Calculated properties

When an additional Mn atom in organosilicate glass (SiCOH) with a 25% fraction of CH₂ bridging groups (q = +2, midgap Fermi level, mean over the most stable site in each supercell) is calculated with DD-PBE0 on r2SCAN geometries (remark: not checked against measurements; the glass is a bond-switching model), the solution energy relative to a free Mn atom is -0.40 eV.

We ran r2SCAN+rVV10 on rescaled r2SCAN geometries on boron at an interstitial site (Bᵢ) in PtAl₂ intermetallic (Fm3̄m, #225) (most stable site, B replaces Pt and kicks it off its lattice site, B bonded to 8 Al, displaced Pt off-lattice, B from B₂H₆ releasing H₂) (remark: not checked against measurements; the lowest interstitial has a host atom off its site, which may take a high barrier to reach; in the undisturbed crystal it would dissolve less, bind to vacancies much more strongly and perhaps move faster) and found that its solution energy without ZPE correction is 1.39 eV and its zero-point-corrected dissolution energy (zero-point term from r²SCAN) is 1.02 eV.

We ran RPBE on r2SCAN geometries on a cobalt substitutional on nickel (Co_Ni) in nickel silicide (Ni₃Si) (Pm3̄m, #221) (remark: not checked against measurements) and found that its solution energy of Co relative to bulk Co and bulk Ni is 0.37 eV.

We ran PBEsol on r2SCAN geometries on an added Ge atom in a-In₂O₃ (q = +4, midgap Fermi level, mean over the most stable site in each supercell) (remark: not checked against measurements; a learned potential made the glass) and found that its E_sol (ref. bulk Ge) is -4.87 eV and its solution energy relative to a free Ge atom is -9.02 eV.

We ran DFT (r2SCAN) on the V_O–C complex in iridium oxide (IrO₂) (P4₂/mnm, #136) (C with 3 Ir and 1 O neighbors, including vacancy formation, C and O chemical potentials from diamond and pure O) (remark: not checked against measurements) and found that its solution energy without ZPE correction is 2.95 eV.

When C trapped at a vacancy of B in HfB2 (P6/mmm) (C next to 3 B, including the vacancy's formation, C taken from CH4 with release of H2, removed B referred to the pure element) is calculated with PBEsol on rescaled r2SCAN geometries (remark: not checked against measurements), the solution energy without ZPE correction is 3.21 eV and the zero-point-corrected dissolution energy (zero-point term from r²SCAN) is 2.66 eV.

We ran DFT (r2SCAN) on argon at an interstitial site (Arᵢ) in tungsten nitride (WN) (Pm3̄m, #221) (Ar replaces N and the displaced N goes off-lattice (lowest-energy site), 4 W/9 N neighbours, vs. Ar gas) (remark: not checked against measurements; the lowest interstitial has a host atom off its site, which may take a high barrier to reach; in the undisturbed crystal it would dissolve less, bind to vacancies much more strongly and perhaps move faster; the small cell strains the interstitial, raising its energy) and found that its solution energy without ZPE correction is 9.16 eV and its dissolution energy including zero-point vibrational energy is 9.21 eV.

When an added Ga atom in a-LaAlO₃ (q = +2, midgap Fermi level, mean over the most stable site in each supercell) is calculated with PBEsol on r2SCAN geometries (remark: not checked against measurements; a learned potential made the glass; the glass settled further in some cells), the E_sol (ref. bulk Ga) is 0.88 eV and the solution energy relative to a free Ga atom is -2.19 eV.

When iodine at an interstitial site (Iᵢ) in Pd (Fm3̄m, #225) (energetically most favorable site, gaseous I2 as the I reservoir) is calculated with RPBE on rescaled r2SCAN geometries (remark: not checked against measurements; run without spin, though r2SCAN would give the crystal moments; the small cell strains the interstitial, raising its energy), the solution energy without ZPE correction is 4.13 eV and the zero-point-corrected dissolution energy (zero-point term from r²SCAN) is 4.16 eV.

We ran PBEsol on r2SCAN geometries on an iron substitutional on ruthenium (Fe_Ru) in Ru₂Al₃ intermetallic (I4/mmm, #139) (remark: not checked against measurements) and found that its solution energy of Fe relative to bulk Fe and bulk Ru is 1.20 eV.

When an added Ir atom in a-Zn₂SiO₄ (q = +3, midgap Fermi level, mean over the most stable site in each supercell) is calculated with DD-PBE0 on r2SCAN geometries (remark: not checked against measurements; a learned potential made the glass), the solution energy relative to a free Ir atom is -4.88 eV.

We ran DFT (r2SCAN) on iodine at an interstitial site (Iᵢ) in W (Pm3̄n, #223) (minimum-energy I site, 9 W in the coordination shell, W dislodged from host lattice sites, I2 as source gas) (remark: not checked against measurements; the small cell strains the interstitial, raising its energy) and found that its solution energy without ZPE correction is 12.09 eV and its dissolution energy including zero-point vibrational energy is 12.13 eV.

We ran HSE06 on r2SCAN geometries on an added Ge atom in a-TiO₂ (q = +4, midgap Fermi level, mean over the most stable site in each supercell) (remark: not checked against measurements; a learned potential made the glass) and found that its solution energy relative to a free Ge atom is -7.51 eV.

When a hafnium substitutional on silicon (Hf_Si) in molybdenum silicide (MoSi₂) (I4/mmm, #139) (chemical potentials bounded by the elemental phases or spontaneous vacancy formation, competing compounds not considered) is calculated with optB86b-vdW on r2SCAN geometries (remark: not checked against measurements; may not be converged with the cell's size), the heat of solution of bulk hafnium at the Mo-rich limit is 0.90 eV and the heat of solution of bulk hafnium at the Si-rich limit is 1.59 eV.

When Li on Mo's site in MoP (P-6m2) is calculated with RPBE on r2SCAN geometries (remark: not checked against measurements), the solution energy of Li relative to bulk Li and bulk Mo is 1.03 eV.

When a bismuth substitutional on silicon (Bi_Si) in tungsten silicide (WSi₂) (I4/mmm, #139) (chemical potentials bounded by the elemental phases or spontaneous vacancy formation, competing compounds not considered) is calculated with PBEsol on r2SCAN geometries (remark: not checked against measurements; may not be converged with the cell's size), the heat of solution of bulk bismuth at the W-rich limit is 3.81 eV and the heat of solution of bulk bismuth at the Si-rich limit is 4.48 eV.

We ran PBEsol on rescaled r2SCAN geometries on the V_N–O complex in tantalum nitride (Ta₅N₆) (P6₃/mcm, #193) (O coordination: 5 Ta + 1 N, vacancy E_f included, O ref.: H₂O with H₂ evolved, N ref.: pure element) (remark: not checked against measurements; the real crystal is probably full of vacancies, unlike this ideal one) and found that its solution energy without ZPE correction is 1.64 eV and its zero-point-corrected dissolution energy (zero-point term from r²SCAN) is 1.41 eV.

We ran RPBE on r2SCAN geometries on Re on Si's site in TiSi (Pnma) (rich limits set by the pure elements or spontaneous vacancies, ignoring other compounds) (remark: not checked against measurements) and found that its heat of solution of bulk rhenium at the Ti-rich limit is 0.82 eV and its heat of solution of bulk rhenium at the Si-rich limit is 2.30 eV.

We ran optB86b-vdW on r2SCAN geometries on interstitial Mn in V2N (P-31m) (remark: not checked against measurements) and found that its dissolution energy of Mn, referenced to bulk Mn is 3.55 eV.

When interstitial Sn in TiC (Fm-3m) is calculated with PBEsol on r2SCAN geometries (remark: not checked against measurements; it pushes an atom of C off its site), the dissolution energy of Sn, referenced to bulk Sn is 9.05 eV.

We ran RPBE on r2SCAN geometries on Os on Ta's site in TaSi2 (P6222) (remark: not checked against measurements) and found that its solution energy of Os relative to bulk Os and bulk Ta is 1.23 eV.

When a lanthanum substitutional on niobium (La_Nb) in niobium boride (NbB₂) (P6/mmm, #191) is calculated with DFT (r2SCAN) (remark: not checked against measurements; the ideal crystal is unstable in this method), the solution energy of La relative to bulk La and bulk Nb is 3.97 eV.

When a niobium substitutional on hafnium (Nb_Hf) in hafnium carbide (HfC) (Fm3̄m, #225) is calculated with DFT (r2SCAN) (remark: not checked against measurements), the solution energy of Nb relative to bulk Nb and bulk Hf is 0.63 eV.

We ran DFT (r2SCAN) on an extra Mo atom in amorphous Y2Si2O7 (charge +3, Fermi level at mid-gap, mean over cells' lowest sites) (remark: not checked against measurements; a learned potential made the glass) and found that its E_sol (ref. bulk Mo) is 2.44 eV and its solution energy relative to a free Mo atom is -3.18 eV.

When Mo on Au's site in AuAl2 (Fm-3m) (rich limits set by the pure elements or spontaneous vacancies, ignoring other compounds) is calculated with PBEsol on r2SCAN geometries (remark: not checked against measurements), the heat of solution of bulk molybdenum at the Au-rich limit is 3.20 eV and the heat of solution of bulk molybdenum at the Al-rich limit is 1.84 eV.

We ran PBEsol on r2SCAN geometries on tungsten at an interstitial site (Wᵢ) in vanadium aluminum carbide (V₂AlC) (P6₃/mmc, #194) (remark: not checked against measurements; it pushes an atom of Al off its site) and found that its dissolution energy of W, referenced to bulk W is 4.78 eV.

When an additional Ir atom in organosilicate glass (SiCOH) with a 25% fraction of CH₂ bridging groups (q = +1, midgap Fermi level, mean over the most stable site in each supercell) is calculated with DD-PBE0 on r2SCAN geometries (remark: not checked against measurements; the glass is a bond-switching model), the solution energy relative to a free Ir atom is -1.96 eV.

We ran RPBE on r2SCAN geometries on beryllium at an interstitial site (Beᵢ) in titanium aluminum carbide (Ti₂AlC) (P6₃/mmc, #194) (remark: not checked against measurements) and found that its dissolution energy of Be, referenced to bulk Be is 0.38 eV.

We ran RPBE on rescaled r2SCAN geometries on carbon at an interstitial site (Cᵢ) in tantalum nitride (Ta₄N₅) (I4/m, #87) (ground-state site, C neighbors: 1 N, host N off-lattice, C source: CH₄, by-product: H₂) (remark: not checked against measurements) and found that its solution energy without ZPE correction is 4.62 eV and its zero-point-corrected dissolution energy (zero-point term from r²SCAN) is 4.12 eV.

When a gallium substitutional on boron (Ga_B) in titanium boride (TiB₂) (P6/mmm, #191) is calculated with RPBE on r2SCAN geometries (remark: not checked against measurements; may not be converged with the cell's size), the solution energy of Ga relative to bulk Ga and bulk B is 4.20 eV.

We ran PBEsol on r2SCAN geometries on a hafnium substitutional on silicon (Hf_Si) in rhodium silicide (RhSi) (Pnma, #62) (remark: not checked against measurements) and found that its solution energy of Hf relative to bulk Hf and bulk Si is 1.55 eV.

We ran HSE06 on r2SCAN geometries on an added Co atom in a-Al₂SiO₅ (q = +2, midgap Fermi level, mean over the most stable site in each supercell) (remark: not checked against measurements; a learned potential made the glass) and found that its solution energy relative to a free Co atom is -3.22 eV.